Calculated properties

Calculations on a surface Cu atom (bonded to 8 Cu, and to C and W of the adsorbate; 0.1 Å above the adsorbate-free surface's top heavy atom; one of 4 alike) beside reacted W(CO)6 (split into C5O5W (on Cu) and CO (on Cu)) on pristine Cu(100) (coverage 0.99 per nm²) with r2SCAN ΔSCF on r2SCAN+rVV10 geometries (remark: its lab check passed, but had no case like this; other products may be lower) yield a Cu 2p3/2 core-level binding energy relative to EF (calibrated against one experimental peak) of 932.79 eV, a Cu 2p3/2 binding energy shift relative to the substrate peak of -0.01 eV, a Cu 2p3/2 initial-state shift vs. the substrate line of -0.12 eV and a final-state contribution to the Cu 2p3/2 core-level shift relative to the substrate peak of 0.11 eV.